crystal	case	theory	remark	formation energy for E_F in the middle of the band gap [eV]	q minimizing the formation energy E_f(q) at E_F = E_g/2 above the VBM [e]	energy of formation for net charge +3 with the electron chemical potential at the VBM [eV]	energy of formation for net charge +1 with the electron chemical potential at the VBM [eV]	energy of formation for net charge -1 with the electron chemical potential at the VBM [eV]
2H-MoS₂	boron in an interstitial position, chemical potentials referenced to the elemental phases	HSE06	a lower state may be missing; not checked against measurements	3.41	-1	2.95	3.06	4.14